Simulation summary

r2SCAN run on Zn3Se2Te(0 1 0) surface (Cc, No. 9), 18.4 Å film finished: E_vac − E_CBM = 3.71 eV
r2SCAN run on Li6Be3Si2Ge (Imm2, No. 44) finished: formation energy = -0.19 eV per atom